Calculated properties

Compound	Symmetry	Case	Theory	Remark	Result
Ti2NbPt3	Imma	(001) surface, 5.9 Å film	DFT (r2SCAN)	-	surface energy 2.39 J/m²
In6AlAs2Sb5	Cm	neutral Sb antisite on the In site (Sb_In) (site 5 of 6), 42-atom cell	DFT (PBEsol)	doubtful: it relaxed to a cell whose proportions differ from the given one's by over 8%	net spin moment of the cell 0.168 μB; largest spin moment on one atom 0.023 μB
Ir4Ni4Pd	I4/mmm	-	r2SCAN+rVV10	-	volume 12.7 Å³ per atom
CuZn2P2O8	P-1	neutral Zn vacancy defect (Vac_Zn), 26-atom cell	AM05	-	net spin moment of the cell 0.000 μB; largest spin moment on one atom 0.000 μB
LaCu3Ge2	P63/mmc	(10-10) surface, 7.1 Å film	hybrid DFT (HSE06)	-	computed band gap 0.00 eV
Ag6Cu3Al2In	C2/m	-	DFT (PBEsol)	-	density of states within about 0.4 eV of the Fermi level 0.305 states/eV per atom; highest zone-centre vibration of the computed cell 257.9 cm⁻¹; energy of mixing from Ag2CuAl and Ag2CuIn in the P4/mmm structure 6.862 meV/atom
Co2PtNi2Al5	P4mm	neutral Pt antisite on the Al site (Pt_Al) (next to 5 Al, 4 Ni and 4 Pt), 40-atom cell	DFT (r2SCAN)	-	mean outward shift of the defect site's first shell of neighbours 0.061 Å; largest shift of a host atom 0.150 Å
VIr2	I41/amd	(001) surface, 5.8 Å film	DFT (r2SCAN)	-	density of states within about 0.2 eV of the Fermi level 1.205 states/eV per atom; spin polarisation near the Fermi level 31.50 %; largest spin moment on one atom 1.296 μB
Hf3Ta2NbC6	P-3m1	neutral Ta antisite on the Hf site (Ta_Hf) (site 2 of 2), 36-atom cell	DFT (r2SCAN)	-	mean outward shift of the defect site's first shell of neighbours -0.030 Å; largest shift of a host atom 0.032 Å
Ti4Ag3	I4/mmm	(110) surface, 8.1 Å film	DFT (r2SCAN)	-	mean distance to the nearest neighbour 2.780 Å; distance between the film's outermost nuclei 6.139 Å; shortest distance between two atoms 2.717 Å
ScZrCoSi2	C2/m	neutral Co antisite on the Zr site (Co_Zr), 30-atom cell	optB88-vdW	-	density of states within about 0.4 eV of the Fermi level 0.693 states/eV per atom; spin polarisation near the Fermi level -2.79 %; net spin moment of the cell 1.106 μB; largest spin moment on one atom 0.952 μB
TiNi5	F-43m	-	r2SCAN+rVV10	-	computed band gap 0.00 eV
Ba2BiAs5	Cm	-	DFT-LDA	-	computed band gap 0.00 eV
La2Pd3AgP4	P-4m2	-	LAK	doubtful: it includes the strain energy of another functional's geometry	formation energy -0.82 eV per atom
Nb2Ni2GeSi	Pmc21	(010) surface, 7.1 Å film	DFT (r2SCAN)	-	surface energy 2.41 J/m²
ScPt2In	-	(110) slab, about 9 Å thick, with Ga for the outermost In	DFT (r2SCAN)	-	density of states within about 0.2 eV of the Fermi level 0.406 states/eV per atom